Calculated properties

## InGaZnO4 [P2/m], O_i–Al_Zn, Ga and Zn ordered in rows, charge +1, on the O site with 2 Ga at 1.89 to 1.90 Å and 2 Zn at 1.99 to 2.34 Å, atom: Ga with 4 O at 1.83 to 1.87 Å, 1.9 Å from the defect
r2SCAN ΔSCF results
remark: such values missed their lab check, which had only other elements
Ga 2p core-level shift (CLS) referenced to the ideal bulk crystal: 0.64 eV
Ga 2p BE shift due to initial-state effects, relative to the perfect lattice: 0.66 eV
screening contribution to the Ga 2p binding-energy shift with respect to the pristine crystal: -0.02 eV